DFT results

1. PtCd2Ag2 in Cm: RPA@r²SCAN formation energy -0.17 eV/atom
2. laitakarite (Bi4Se3), C at the Se position (CSe) (3-fold site), 1-in-12 replacement: HISS (remark: doubtful) total spin moment per cell 0.251 μ_B, maximum local spin moment 0.048 μ_B